{"compound": "gaseous Mg(tBu)Cl⁻", "system": "doublet, anion of: (tert-butyl)chloromagnesium", "method": "ωB97X-D3(BJ)", "Mg-C distance (center to ligand) [Å]": 2.174, "Mg-Cl distance [Å]": 2.324, "C-Mg-Cl angle [degrees]": 113}
{"compound": "gaseous Mg(tBu)Cl", "system": "name: (tert-butyl)chloromagnesium", "method": "ωB97X-D3(BJ)", "Mg-C distance (center to ligand) [Å]": 2.096, "Mg-Cl distance [Å]": 2.193, "C-Mg-Cl angle [degrees]": 179}
{"compound": "gaseous MgEt(OH)⁻", "system": "doublet, anion of: ethyl(hydroxo)magnesium", "method": "ωB97X-D3(BJ)", "Mg-C distance (center to ligand) [Å]": 2.150, "Mg-O distance [Å]": 1.876, "C-Mg-O angle [degrees]": 124}